First-principles data

β-Si3N4(0001) with 6.0 NH2 and 6.0 NH per nm², band of the antisymmetric Si-N stretch of NH bonded to two Si (2 modes per cell) at the reacting site before the step N-H* + MoCl5 → N-MoCl4* + HCl, 1.5 nm² cell by GGA-PBEsol -> mean length of the stretching bonds 1.718 Å
alpha-cristobalite SiO₂ (101) surface carrying 4.9 × 10¹⁴ single silanols/cm², band of the O-H stretch of hydrogen-bonded OH bonded to Si (one mode per cell) at the reacting site after the step O-H* + Hf(MeCp)2Me(OMe) → O-Hf(MeCp)2Me* + MeOH, 1.6 nm² cell by GGA-PBEsol (remark: the product may have lower forms) -> mean length of the stretching bonds 0.989 Å
clean monoclinic HfO₂(1̄11) surface, band of the symmetric C-H stretch of CH3 bonded to N (the lower in wavenumber of 2 such; 2 modes per cell) at the reacting site after the step SiMe2(NMe2)2 → SiMe2(NMe2)* + NMe2*, 1.3 nm² cell by rev-vdW-DF2 (remark: the product may have lower forms) -> mean length of the stretching bonds 1.113 Å
Si(100)-(2×1) with coadsorbed OH and H (one pair per dimer, all OH along one edge of the dimer row), band of the symmetric Hf-O stretch of O bonded to Hf and Si (mixed with the Si-O stretch of O bonded to Hf and Si; one mode per cell) at the reacting site after the step O-H* + O-HfCl3* → (O)2HfCl2* + HCl (earlier: HfCl4 binds at O-H and loses Cl as HCl), 1.2 nm² cell by rev-vdW-DF2 (remark: the product may have lower forms) -> mean length of the stretching bonds 1.929 Å